Simulation summary

We ran DFT-HSE06 on a chlorine interstitial (Cl_i) in InAlP2 (P-4m2, #115) (remark: a lower state may be missing; a charge may not be stable; this method missed its lab check on levels) and found that its zero-phonon line energy E_ZPL for capture of a hole by the defect with charge -1 is 1.36 eV and its structural relaxation energy after a defect of charge -1 captures a hole is 1.15 eV.